Mg2Cd3Se2Te3 (space group Imm2), (100) surface, 6.7 Å film
functional: DFT-LDA
remark: doubtful: the cells may differ in a second way, such as a distortion that only some of them made, so their differences needn't come from the stated change
ionisation energy: 5.50 eV

MnS2O6F2 (space group P-3), sheet, 2 layers
functional: LDA+U
ionisation energy: 7.08 eV

Ba$_2$AuP (space group #160), (11$\bar{2}$0) slab, 6.8-Å-thick slab
functional: HSE
ionisation energy: 3.25 eV

MgSnSi$_2$O$_6$ (space group #146), freestanding sheet, 1-layer
functional: r²SCAN+D3(BJ)
remark: doubtful
ionisation energy: 4.76 eV